When amorphous gallium zinc oxide (Ga:Zn = 1:1 in atomic ratio) with interstitial fluorine (fluoride site in the -1 state, cation–F distances 1.96 Å (Zn), 1.98 Å (Ga), 2.22 Å (Zn), E_F at the CB edge, vs. ½F2) is calculated with r²SCAN (remark: a learned potential made the glass; not checked against measurements; one site in one model), the formation energy in charge state -1 is -3.15 eV.
When Ru(acac)(CO)2(ads) on Ru(10-11) (acac: acetylacetonate) is calculated with RPBE//rev-vdW-DF2 (remark: the same calculation in rev-vdW-DF2 missed its lab check), the energy of formation from Ru(s), CH4(g), H2O(g) and H2(g) is 8.87 eV.
We ran r²SCAN on an N vacancy near the interface of SiO2 on GaN(1-100) (6.2 Å into the GaN from interface 2, at a site bonded to 4 Ga, Fermi level at the VBM of GaN, against N2 molecules) (remark: one site in one model; not checked against measurements) and found that its defect formation energy in charge state +3 is 2.17 eV, its defect formation energy in charge state +2 is 2.01 eV, its defect formation energy in charge state +1 is 1.85 eV, its defect formation energy in charge state 0 is 4.21 eV and its defect formation energy in charge state -1 is 6.78 eV.
When cyclo[C(CCH3)CHCHCHCH] adsorbed on Al/Ni-terminated NiAl(110) is calculated with r²SCAN+rVV10//rev-vdW-DF2 (remark: the same calculation in rev-vdW-DF2 missed its lab check), the energy of formation from CH4(g) and H2(g) is 8.63 eV.
We ran r²SCAN+rVV10//rev-vdW-DF2 on Al(CH3CH(CH2)CH3)F adsorbed on Al-terminated γ-TiAl(110) (remark: the same calculation in rev-vdW-DF2 missed its lab check; the slab's lower magnetic state isn't used) and found that its energy of formation from Al(s), CH4(g), HF(g) and H2(g) is -0.13 eV.
When fluorine substituting for oxygen in amorphous indium gallium oxide with In:Ga = 1:2 (O site originally coordinated by two Ga (1.84, 1.88 Å) and one In (2.17 Å), Fermi level at the CBM, referenced to ½F2 and ½O2) is calculated with r²SCAN (remark: a learned potential made the glass; not checked against measurements; one site in one model), the formation energy in charge state +1 is -0.50 eV.
We ran RPBE//rev-vdW-DF2 on CH2NC on MnP-type RhSi(011), Si-terminated, in the b < a < c axis setting (remark: the same calculation in rev-vdW-DF2 missed its lab check) and found that its formation energy relative to CH4(g), NH3(g) and H2(g) is 4.10 eV.
We ran r²SCAN+rVV10//rev-vdW-DF2 on adsorbed SiH2Br on Si-terminated tetragonal MoSi2(112) (remark: the same calculation in rev-vdW-DF2 missed its lab check; some starts fell apart, so it may be short-lived) and found that its formation energy relative to SiH4(g), HBr(g) and H2(g) is -1.81 eV.